Computed values

Ag₂SiP₂ (I4̄2d) by G0W0 with spin-orbit coupling -> calculated band gap 0.54 eV
orthorhombic GeSe by HSE06 -> calculated band gap 1.10 eV [lab value: band gap = 1.1 eV (orthorhombic, indirect)]